Simulation summary

tetragonal digallium trisulfide (#109), conduction-band electrons; r2SCAN + spin-orbit coupling; Seebeck coefficient at 900 K (doping 1e+18 per cm³): -699 μV/K; Seebeck coefficient at 900 K (doping 1e+19 per cm³): -501 μV/K; Seebeck coefficient at 900 K (doping 1e+20 per cm³): -306 μV/K; Seebeck coefficient at 900 K (doping 1e+21 per cm³): -131 μV/K
tetragonal AlFO4Sr3 (#140), conduction-band electrons; HSE06 + spin-orbit coupling; Seebeck coefficient at 900 K (doping 1e+18 per cm³): -520 μV/K; Seebeck coefficient at 900 K (doping 1e+19 per cm³): -324 μV/K; Seebeck coefficient at 900 K (doping 1e+20 per cm³): -145 μV/K
tetragonal AgGa5S4Se4 (#111), hole carriers; HSE06 + spin-orbit coupling; Seebeck coefficient at 900 K (doping 1e+18 per cm³): 716 μV/K; Seebeck coefficient at 900 K (doping 1e+19 per cm³): 518 μV/K; Seebeck coefficient at 900 K (doping 1e+20 per cm³): 320 μV/K; Seebeck coefficient at 900 K (doping 1e+21 per cm³): 128 μV/K
TiP-type AsHf (#194), conduction-band electrons; r2SCAN + spin-orbit coupling (remark: The undoped crystal's own electrons and holes change the coefficient by 10 μV/K or more up to 10²¹ per cm³ at 300 K, up to 10²¹ at 600 K and up to 10²¹ at 900 K, and the second set's often at heavier doping and lower temperature too. Those values hang on the overlap, and on giving electrons and holes the same relaxation time. r2SCAN can close a real gap. HSE06 gives these bands no gap); Seebeck coefficient at 900 K (doping 1e+18 per cm³): -26 μV/K; Seebeck coefficient at 900 K (doping 1e+19 per cm³): -26 μV/K; Seebeck coefficient at 900 K (doping 1e+20 per cm³): -27 μV/K; Seebeck coefficient at 900 K (doping 1e+21 per cm³): -37 μV/K
InPSeS3 (P1), electrons; HSE06 + spin-orbit coupling; Seebeck coefficient at 900 K (doping 1e+18 per cm³): -707 μV/K; Seebeck coefficient at 900 K (doping 1e+19 per cm³): -509 μV/K; Seebeck coefficient at 900 K (doping 1e+20 per cm³): -314 μV/K; Seebeck coefficient at 900 K (doping 1e+21 per cm³): -141 μV/K
InSb3S6 (P21/m), holes; r2SCAN + spin-orbit coupling (remark: The undoped crystal's own electrons and holes change the coefficient by 10 μV/K or more up to 10¹⁸ per cm³ at 900 K, and the second set's often at heavier doping and lower temperature too. Those values hang on the gap, and on giving electrons and holes the same relaxation time. r2SCAN usually makes a gap too narrow. HSE06 gives these bands a gap of 1.72 eV); Seebeck coefficient at 900 K (doping 1e+18 per cm³): 704 μV/K; Seebeck coefficient at 900 K (doping 1e+19 per cm³): 532 μV/K; Seebeck coefficient at 900 K (doping 1e+20 per cm³): 335 μV/K; Seebeck coefficient at 900 K (doping 1e+21 per cm³): 145 μV/K
monoclinic Al2Ba3P4 (#15), conduction-band electrons; HSE06 + spin-orbit coupling; Seebeck coefficient at 900 K (doping 1e+18 per cm³): -693 μV/K; Seebeck coefficient at 900 K (doping 1e+19 per cm³): -495 μV/K; Seebeck coefficient at 900 K (doping 1e+20 per cm³): -299 μV/K; Seebeck coefficient at 900 K (doping 1e+21 per cm³): -113 μV/K
o-phosphoric anhydride, conduction-band electrons; r2SCAN + spin-orbit coupling; Seebeck coefficient at 900 K (doping 1e+18 per cm³): -560 μV/K; Seebeck coefficient at 900 K (doping 1e+19 per cm³): -363 μV/K; Seebeck coefficient at 900 K (doping 1e+20 per cm³): -178 μV/K
monoclinic GePtS2Se (#12), hole carriers; r2SCAN + spin-orbit coupling (remark: The undoped crystal's own electrons and holes change the coefficient by 10 μV/K or more up to 10¹⁸ per cm³ at 900 K, and the second set's often at heavier doping and lower temperature too. Those values hang on the gap, and on giving electrons and holes the same relaxation time. r2SCAN usually makes a gap too narrow. HSE06 gives these bands a gap of 1.72 eV); Seebeck coefficient at 900 K (doping 1e+18 per cm³): 624 μV/K; Seebeck coefficient at 900 K (doping 1e+19 per cm³): 453 μV/K; Seebeck coefficient at 900 K (doping 1e+20 per cm³): 261 μV/K; Seebeck coefficient at 900 K (doping 1e+21 per cm³): 110 μV/K
rocksalt lanthanum monobismuthide, conduction-band electrons; r2SCAN + spin-orbit coupling (remark: The undoped crystal's own electrons and holes change the coefficient by 10 μV/K or more up to 10²⁰ per cm³ at 300 K, up to 10²¹ at 600 K and up to 10²¹ at 900 K, and the second set's often at heavier doping and lower temperature too. Those values hang on the overlap, and on giving electrons and holes the same relaxation time. r2SCAN can close a real gap. HSE06 gives these bands no gap); Seebeck coefficient at 900 K (doping 1e+18 per cm³): -17 μV/K; Seebeck coefficient at 900 K (doping 1e+19 per cm³): -17 μV/K; Seebeck coefficient at 900 K (doping 1e+20 per cm³): -23 μV/K; Seebeck coefficient at 900 K (doping 1e+21 per cm³): -47 μV/K
beta-Bi2Rh, conduction-band electrons; HSE06 + spin-orbit coupling; Seebeck coefficient at 900 K (doping 1e+18 per cm³): 7 μV/K; Seebeck coefficient at 900 K (doping 1e+19 per cm³): 7 μV/K; Seebeck coefficient at 900 K (doping 1e+20 per cm³): 2 μV/K; Seebeck coefficient at 900 K (doping 1e+21 per cm³): -33 μV/K
tetragonal AlClH4Na2O4 (#129), hole carriers; r2SCAN + spin-orbit coupling; Seebeck coefficient at 900 K (doping 1e+18 per cm³): 793 μV/K; Seebeck coefficient at 900 K (doping 1e+19 per cm³): 594 μV/K; Seebeck coefficient at 900 K (doping 1e+20 per cm³): 396 μV/K; Seebeck coefficient at 900 K (doping 1e+21 per cm³): 196 μV/K